First-principles data

Compound; Space group; Case; Method; Remark; ΔE_f [eV per atom]
Cd2Fe3Ge; R-3m; -; WC; doubtful: it includes the strain energy of another functional's geometry; 0.11
VCrF6; R-3; -; GAM; -; -2.78
C4Br4S3; P-1; -; HSE06+D3(BJ); -; 0.07
GaPtZrLi; F-43m; -; r²SCAN; -; -0.94
Ta2ZrSi2; P4/mbm; -; MACE-MPA-0 (machine-learned potential); -; -0.61
Ba7Sb3N2; I4/mmm; -; PBEsol; -; -0.91
NbMo; Imm2; -; PBEsol+SOC; doubtful: it includes the strain energy of another functional's geometry; -0.10
Ga4Pt2Zn3; C2/m; -; WC; doubtful: it includes the strain energy of another functional's geometry; -0.28
Pt6CrHf; P4/mmm; -; r2SCAN-L; -; -0.66
AlGa2InSb4; Ama2; -; PBEsol+D3; doubtful: it includes the strain energy of another functional's geometry; -0.09
H8N2ClF; F-43m; -; LDA; doubtful: it includes the strain energy of another functional's geometry; -0.95
W3Cr3Ge2; R32; -; r²SCAN; -; 0.13
HfZr2Mn3; P-3m1; spins ferromagnetic; PBEsol; -; -0.08
CdLi2GeSe3Te; Cm; -; PET-MAD-S 1.6 (machine-learned potential); -; -0.82
kesterite CdCu2GeSe4; -; -; HSE06; -; -0.46
C32H26P2O4; P-1; -; HSE06+D3(BJ); -; -0.13
Ni2AgCu6Sn3; Imm2; -; PBEsol; -; -0.02
IrMo5; Amm2; -; HSE06; doubtful: it includes the strain energy of another functional's geometry; 0.27
ZnSn2BeTe4; C2/m; -; MACE-MPA-0 (machine-learned potential); -; -0.14
Cd2MgS2Se; I4mm; -; PET-OMAD-S (machine-learned potential); -; -0.79
SnCu2MgTe4; Amm2; -; HSE06; doubtful: it includes the strain energy of another functional's geometry; -0.40
Cd5SnS2Se4; C2/m; -; PBEsol; -; -0.49
A15 SnMo3; Pm-3n; -; r2SCAN+rVV10; -; 0.03
WTl6O12; R-3; -; r²SCAN; -; -1.14
TaGe; Immm; -; RPA@r2SCAN; -; -0.27
gamma-Y2Si2O7; P21/c; -; PBEsol; -; -3.34
CaTlSbBr6; P312; -; vdW-DF3-opt2; -; -1.40
Cd4AsSe2I; Ama2; -; r²SCAN; -; -0.58
Mn4WHf; F-43m; -; r2SCAN-L; -; -0.07
Ba4Ga3Pb; Pmm2; -; MS-B86bl; doubtful: it includes the strain energy of another functional's geometry; -0.44
C12Cl8N4S2; C2/m; -; r2SCAN+D3(BJ); -; 0.23
Ga2Al2InSb5; Cc; -; PBEsol; -; -0.10